Calculated properties

Formula & System & Method & Remark & Result \\
\hline
bare Mo(110) & reaction GaCl3 → GaCl2* + Cl* at a full inhibitor layer of butanethiol (bound by BuSH → C4H9S* + ½ H2; 5.9 per nm²), 1.54 nm² cell & r2SCAN+rVV10 & not checked against measurements; other bonds change too; the inhibitors move aside, over an unknown barrier & reaction energy before product desorption, relative to the separated reactants -1.07 eV \\
a-InGaZnO4 (low density, 4.75 g/cc) & O atom (bonded to 1 In, 1 Ga and 1 Zn; to 1 In, 1 Ga and 2 Zn without the defect; 2.94 Å from the defect) at interstitial H (charge -1; as a hydroxyl; nearest metals Ga at 2.4 Å, Zn at 2.6 Å, In at 2.8 Å, Zn at 3.3 Å and Zn at 3.4 Å) & HSE06 on r2SCAN geometries & such values missed their lab check; a learned potential made the glass; metals trap two of the electrons, and in HSE06 such forms are almost never as stable as charge +1; includes a lasting rearrangement of the glass & C_Q(¹⁷O) 5.03 MHz \\
substrate-free brookite-type TiO2 film ((001) orientation, 6 cation layers) & indexed to lattice parameters 9.2, 5.4 and 5.1 Å, peroxo groups on both faces, from 2 added O per 50 Å² cell on each & PBEsol on r2SCAN+rVV10 geometries & not checked against measurements & surface energy (mean of both faces, relative to the crystal and free O2 at 0 K) 1.3 J/m2; energy change on O2 uptake by the bare film to form peroxide, per oxygen atom added (negative if favored) 0.388 eV; absolute electrostatic potential energy difference between the vacuum regions on either side of the slab 0.08 eV \\
Σ3 [1-10] (55-1)/(117) asymmetrical tilt grain boundary in diamond-structure carbon & - & r²SCAN & not checked against measurements; may not be converged; the boundary was relaxed in a higher electronic state & ideal work of separation 7.98 J/m2 \\